Computed values

When the (001) surface of C12H8Cl2N4Ni (P21/c) (ending in N over C, from the bulk band edges) is calculated with r2SCAN+rVV10, the conduction band minimum below the vacuum level is 4.86 eV.

When Ta₃SiTe₆ (Pnma) is calculated with r2SCAN+rVV10, the exfoliation energy is 23.2 meV/Å^2, the exfoliation energy E_exf is 85 meV/atom, the N(EF) of the monolayer is 0.40 per eV per atom, the single-layer work function Φ is 4.78 eV and the monolayer thickness between outermost atomic centers is 3.79 Å.

We ran r2SCAN on CdPtGeO5 (C2/c) and found that its energy above hull (E_hull) is 38 meV/atom, its cohesive energy (E_coh) is 4.35 eV per atom, its calculated density is 7.89 g/cc and its formation energy per atom including spin-orbit coupling is -1.253 eV per atom.

We ran r2SCAN with HSE06 band edges on Li replacing Ca (Li_Ca) in Ca₄NiO₆ (R-3c) (6a (0, 0, 0.25)) and found that its ZPL of the conduction-band-to-defect transition (initial charge state 0) is 2.27 eV, its Franck–Condon shift for electron capture at charge 0 is 0.64 eV, its ⟨ħω⟩ (e⁻ capture, initial q = 0) is 52 meV, its lower bound on the Huang–Rhys factor S for electron capture in charge state 0 is 12.2, its classical electron capture barrier ΔEb (initial charge 0) is 1.04 eV and its emission peak energy for radiative electron capture in charge state 0 is 1.63 eV.